amorphous 1:1:2 indium-gallium-zinc oxide, O atom (bonded to 1 Ga and 2 Zn; 2.82 Å from the defect) at interstitial H (charge -1; as H on metal; nearest metals Zn at 1.6 Å, Zn at 1.9 Å, Ga at 2.5 Å, Zn at 2.6 Å and Ga at 3.0 Å) / DFT (r2SCAN) (remark: not checked against measurements; a learned potential made the glass; usually not the lowest form at this charge; without the cell's charged background, about 0.2 eV higher per unit of positive charge; with the core hole its sign may differ) / initial-state contribution to the O 1s binding energy shift from the average over O atoms in the defect-free film -0.55 eV / initial-state O 1s core-level binding energy shift relative to the same atom in the defect-free structure -0.20 eV
non-crystalline In-Ga oxide of metal composition In:Ga = 1:5, O atom (bonded to 3 Ga; 3.36 Å from the defect) at interstitial H (charge +1; as a hydroxyl; nearest metals Ga at 2.3 Å, Ga at 2.6 Å, Ga at 2.8 Å, Ga at 2.8 Å and Ga at 2.8 Å) / DFT (r2SCAN) (remark: not checked against measurements; a learned potential made the glass; without the cell's charged background, about 0.2 eV higher per unit of positive charge; with the core hole its sign may differ) / initial-state contribution to the O 1s binding energy shift from the average over O atoms in the defect-free film 0.19 eV / initial-state O 1s core-level binding energy shift relative to the same atom in the defect-free structure -0.03 eV
non-crystalline Ga-Zn oxide of metal composition Ga:Zn = 1:5, O atom (bonded to 1 Ga and 3 Zn; 2.75 Å from the defect) at an O vacancy holding one H (charge +1; as H on metal; the missing O was bonded to 2 Ga and 1 Zn; nearest metals Ga at 1.7 Å, Zn at 2.0 Å, Ga at 2.9 Å, Zn at 3.1 Å and Ga at 3.4 Å) / DFT (r2SCAN) (remark: not checked against measurements; a learned potential made the glass; without the cell's charged background, about 0.2 eV higher per unit of positive charge; with the core hole its sign may differ) / initial-state contribution to the O 1s binding energy shift from the average over O atoms in the defect-free film 0.59 eV / initial-state O 1s core-level binding energy shift relative to the same atom in the defect-free structure 0.17 eV
amorphous 1:4:1 indium-gallium-zinc oxide, O atom (bonded to 3 Ga; 2.89 Å from the defect) at an O vacancy holding one H (charge +1; as H on metal; the missing O was bonded to 1 In and 2 Ga; nearest metals Ga at 2.1 Å, In at 2.5 Å, Ga at 2.6 Å, Ga at 3.2 Å and Ga at 3.4 Å) / DFT (r2SCAN) (remark: not checked against measurements; a learned potential made the glass; without the cell's charged background, about 0.2 eV higher per unit of positive charge; with the core hole its sign may differ) / initial-state contribution to the O 1s binding energy shift from the average over O atoms in the defect-free film -0.49 eV / initial-state O 1s core-level binding energy shift relative to the same atom in the defect-free structure 0.15 eV
non-crystalline In-Zn oxide of metal composition In:Zn = 2:1, O atom (neighbours In at 2.02 Å (which has 5 O), In at 2.11 Å (6 O), In at 2.12 Å (6 O); 2.58 Å from the defect) at interstitial H (charge -1; as H on metal; nearest metals In at 1.8 Å, In at 2.1 Å, In at 2.4 Å, Zn at 3.0 Å and Zn at 3.1 Å) / DFT (r2SCAN) (remark: not checked against measurements; a learned potential made the glass; usually not the lowest form at this charge; without the cell's charged background, about 0.2 eV higher per unit of positive charge; with the core hole its sign may differ) / initial-state contribution to the O 1s binding energy shift from the average over O atoms in the defect-free film -1.06 eV / initial-state O 1s core-level binding energy shift relative to the same atom in the defect-free structure -1.04 eV
amorphous 1:2:1 indium-gallium-zinc oxide, O atom (bonded to 1 In, 2 Ga and 1 Zn; to 1 In and 2 Ga without the defect; 3.97 Å from the defect) at an O vacancy holding two H (charge +2; as one H on metal and a hydroxyl; the missing O was bonded to 2 Ga and 1 Zn; nearest metals Ga at 1.7 Å, Zn at 2.1 Å, Ga at 2.9 Å, Ga at 3.1 Å and Zn at 3.3 Å) / DFT (r2SCAN) (remark: not checked against measurements; a learned potential made the glass; includes a lasting rearrangement of the glass; without the cell's charged background, about 0.2 eV higher per unit of positive charge; with the core hole its sign may differ) / initial-state contribution to the O 1s binding energy shift from the average over O atoms in the defect-free film 0.12 eV / initial-state O 1s core-level binding energy shift relative to the same atom in the defect-free structure 0.57 eV
amorphous In-Ga oxide (In:Ga = 2:1), O atom (bonded to 2 In and 2 Ga; to 1 In and 2 Ga without the defect; 3.27 Å from the defect) at interstitial H (charge -1; as a hydroxyl; nearest metals Ga at 2.5 Å, In at 2.5 Å, In at 2.9 Å, In at 2.9 Å and Ga at 2.9 Å) / DFT (r2SCAN) (remark: not checked against measurements; a learned potential made the glass; metals trap two of the electrons, and in HSE06 such forms are almost never as stable as charge +1; includes a lasting rearrangement of the glass; without the cell's charged background, about 0.2 eV higher per unit of positive charge; with the core hole its sign may differ) / initial-state contribution to the O 1s binding energy shift from the average over O atoms in the defect-free film 0.08 eV / initial-state O 1s core-level binding energy shift relative to the same atom in the defect-free structure 0.21 eV
amorphous 3:2:1 indium-gallium-zinc oxide, O atom (bonded to 1 Ga and 2 Zn; 2.86 Å from the defect) at interstitial H (charge -1; as H on metal; nearest metals In at 1.8 Å, Zn at 2.1 Å, Ga at 2.7 Å, Zn at 3.1 Å and Ga at 3.5 Å) / DFT (r2SCAN) (remark: not checked against measurements; a learned potential made the glass; usually not the lowest form at this charge; without the cell's charged background, about 0.2 eV higher per unit of positive charge; with the core hole its sign may differ) / initial-state contribution to the O 1s binding energy shift from the average over O atoms in the defect-free film -0.49 eV / initial-state O 1s core-level binding energy shift relative to the same atom in the defect-free structure -0.03 eV